Computed values

Compound, Symmetry, Method, Result
rhombohedral Rb2U3NpO12, "R-3m, #166", HSE, calculated electronic band gap 1.92 eV
rhombohedral Mg2Pd4SnSb, "R-3m, #166", r²SCAN, "ħω_p (intraband, unscreened) 6.46 eV; smallest eigenvalue of the unscreened plasma frequency tensor 6.31 eV; lowest-energy plasmon 1.97 eV; width Δ(ħω) of the transparency band above the plasmon 0.00 eV; Q_LSP (−ε′/ε″) at 633 nm 0.06; αs (opaque sample) 36 %"
orthorhombic Fr2PtPo2, "Immm, #71", r²SCAN+rVV10, me* along a 0.33 m0; me* along b 0.41 m0; electron effective mass along c 1.5 m0
rhombohedral Cu2TcI6, "R-3, #148", r²SCAN+rVV10 shifted to the HSE06 gap, "calculated absorption onset relative to the band gap 0.10 eV; direct absorption onset at α = 10 μm⁻¹ 1.42 eV; linear absorption coefficient (direct transitions, 589 nm) 24 per μm; ideal solar conversion efficiency of a 0.5 micron thick PV cell without phonon-assisted absorption 29.8 %"
rhombohedral La2Pd15Ag2, "R-3m, #166", r²SCAN, electronic density of states at the Fermi level N(EF) 0.99 per eV per atom
monoclinic Ag2MgP2S6, "C2/c, #15", r²SCAN+rVV10, hole density-of-states effective mass 2.3 m0; effective density of states in the valence band at 300 K 9e+19 cm⁻³; E(VB) − E(VB−1) 0.00 eV
tetragonal Ca2Cu3AuSn4, "P-4m2, #115", r²SCAN, interband imaginary permittivity ε″ at 0.5 eV 50; interband imaginary permittivity ε″ at 0.75 eV 35; interband imaginary permittivity ε″ at 1 eV 20; interband imaginary permittivity ε″ at 1.25 eV 24; interband imaginary permittivity ε″ at 1.5 eV 17; interband imaginary permittivity ε″ at 2 eV 8.8
monoclinic Rb2Li2PaSe4, "C2/m, #12", r²SCAN+rVV10, magnitude of CQ(Li) 0.040 MHz; highest ν_NQR(Li) 0.021 MHz
monoclinic K3AgMg2Cl9, "C2/m, #12", r²SCAN+rVV10, ΔHf -1.91 eV atom⁻¹
cubic Ba2InIrO6, "Fm-3m, #225", r²SCAN, Curie temperature (Tc) 181 K; mean-field transition temperature TMF 240 K; Weiss temperature 240 K; magnon band width 95 meV
cubic Zr3TiN, "Pm-3m, #221", r²SCAN, shear modulus G 79.2 GPa; Young's modulus 200 GPa; Poisson's ratio 0.26; crystal density 6.09 g/cm3; hydrostatic bulk modulus 140 GPa; universal anisotropy index (5G_V/GR + KV/KR − 6) 0.09
tetragonal Nb2VMn5B2, "P4/mbm, #127", r²SCAN, magnetisation μ0M 0.59 T; DOS spin polarization at EF -9 %